DFT results

* wurtzite zinc oxide in No. 186, substitutional silver on the zinc site adjacent to substitutional sodium on the zinc site, charge 0, Cs symmetry: RPBE at r2SCAN's lattice average Na–O bond length over 4 bonds to the defect Na 2.176 Å